Simulation summary

When monoclinic Cs2H2P2O7 (C2/c) is calculated with DFT-r2SCAN, the computed E_g is 6.00 eV.